Within RPBE//rev-vdW-DF2, O2 adsorbed on Rh(111) already carrying 6.0 O adatoms per square nanometre (1.01 nm² cell) (remark: the same calculation in rev-vdW-DF2 missed its lab check on clean surfaces) is found to have an adsorbate binding energy (negative = attractive) of -0.45 eV. Within vdW-DF2, WF6 adsorbate on a clean NiSi(010) substrate, space group Pnma (No. 62, standard setting), b shortest (coverage 0.89 per nm², intact) (remark: not checked against measurements; partly dissociated, with a bond stretched by over 18%; the thin slab distorts; the surface is metastable, as it has a lower form; at best metastable, as a reacted form is lower in r2SCAN+rVV10) is found to have an electronic adsorption energy ΔE_ads, exothermic negative of -0.69 eV.